DFT results

Cs2ThBr5I (space group I4mm, No. 107), +1.6% [100] uniaxial strain, lateral dimensions fixed by HSE06 hybrid DFT -> computed minimum direct energy gap 4.867 eV, E(ε) − E(0) 0.368 meV/atom, stress along the uniaxial loading direction (positive for tension) 0.166 GPa
Rb3PTe4 (space group I-43m, No. 217) by HSE06 hybrid DFT -> computed minimum direct energy gap 1.534 eV